DFT results

When adsorption system of RuO$_4$ on hydroxylated HfO$_2$(001) (monoclinic phase), 7.6 bridging OH nm^-2 (intact molecule, surface coverage 0.95 nm^-2) is calculated with r2SCAN+rVV10, the sum of the net atomic Bader charges over the adsorbate is -0.09 e and the adsorbate-induced shift of the vacuum level is -0.07 eV.

When atomic H adsorbed on Ru(10-15) precovered with 1.8 dmpd per nm² (1.69 nm² cell, dmpd: 2,4-dimethylpentadienyl) is calculated with rev-vdW-DF2, the Bader net charge Q$_{ads}$ is -0.28 e, the work function shift upon adsorption is 0.04 eV and the ω$_{max}$ of the adsorbate (harmonic) is 1129 cm-1.

We ran rev-vdW-DF2 on SiCl$_2$F adsorbed on CsCl-type RuSi(110), Ru/Si termination, F precoverage 12.3 nm⁻² (A = 0.97 nm²) (remark: the surface itself rearranges; the layer rearranges into a lower form than its reference; an adsorbed state may be short-lived; the layer has a lower arrangement that the search missed; may include a further rebuilding of the surface) and found that its Bader net charge Q$_{ads}$ is 0.03 e, its work function shift upon adsorption is -0.06 eV and its ω$_{max}$ of the adsorbate (harmonic) is 819 cm-1.

When Ni(dmap)2 adsorbed on Ni/Si-terminated NiSi(111) precovered with 3.9 I per nm² (1.54 nm² cell, dmap: 1-dimethylamino-2-propoxide) is calculated with rev-vdW-DF2, the Bader net charge Q$_{ads}$ is -1.56 e, the work function shift upon adsorption is -0.87 eV and the ω$_{max}$ of the adsorbate (harmonic) is 3065 cm-1.

When SiH2Cl2 adsorbed on Si-terminated tetragonal WSi2(112) precovered with 4.8 CH3 per nm² (1.24 nm² cell) is calculated with rev-vdW-DF2, the Bader net charge Q$_{ads}$ is -0.01 e, the work function shift upon adsorption is 0.24 eV and the ω$_{max}$ of the adsorbate (harmonic) is 2212 cm-1.

When CH3NCH2 adsorbed on Co/Si-terminated CoSi(100) precovered with 12.8 Si per nm² (1.17 nm² cell) is calculated with rev-vdW-DF2, the Bader net charge Q$_{ads}$ is -1.35 e, the work function shift upon adsorption is -0.32 eV and the ω$_{max}$ of the adsorbate (harmonic) is 2984 cm-1.

When adsorbed CH$_3$CHI on Pt(111) is calculated with rev-vdW-DF2, the Bader net charge Q$_{ads}$ is 0.30 e, the change in work function due to adsorption of one adsorbate per 1.29 nm² is -0.94 eV and the ω$_{max}$ of the adsorbate (harmonic) is 2996 cm-1.

When Rh(PF3)2 adsorbed on Si-terminated MnP-type RhSi(011) (axes b < a < c) precovered with 12.6 Si per nm² (1.58 nm² cell) is calculated with rev-vdW-DF2 (remark: the search may have missed a lower arrangement of the layer), the Bader net charge Q$_{ads}$ is -0.63 e, the work function shift upon adsorption is 0.20 eV and the ω$_{max}$ of the adsorbate (harmonic) is 842 cm-1.

We ran rev-vdW-DF2 on SiH3SiH2SiH2 adsorbed on Si-terminated PtSi(011) (axes b < a < c) precovered with 3.8 CH2CHCH2 per nm² (A = 1.58 nm²) and found that its Bader net charge Q$_{ads}$ is 0.01 e, its work function shift upon adsorption is 0.16 eV and its ω$_{max}$ of the adsorbate (harmonic) is 2170 cm-1.

We ran rev-vdW-DF2 on SiH$_3$CH$_3$ adsorbed on Ni-terminated δ-Ni$_2$Si(100) (axes b < a < c) precovered with 5.7 CO per nm² (A = 1.05 nm²) (remark: the layer rearranges into a higher form than its reference, and a lower one may exist) and found that its Bader net charge Q$_{ads}$ is 0.09 e, its work function shift upon adsorption is -0.36 eV and its ω$_{max}$ of the adsorbate (harmonic) is 3068 cm-1.

When CH$_2$CN adsorbed on the Hf/N termination of HfN(100) is calculated with rev-vdW-DF2, the Bader net charge Q$_{ads}$ is -0.73 e, the change in work function due to adsorption of one adsorbate per 1.03 nm² is 0.24 eV and the ω$_{max}$ of the adsorbate (harmonic) is 3039 cm-1.

We ran rev-vdW-DF2 on atomic O adsorbed on Rh(111) precovered with 1.3 hfac per nm² (1.57 nm² cell, hfac: hexafluoroacetylacetonate) and found that its Bader net charge Q$_{ads}$ is -0.73 e, its work function shift upon adsorption is 0.06 eV and its ω$_{max}$ of the adsorbate (harmonic) is 492 cm-1.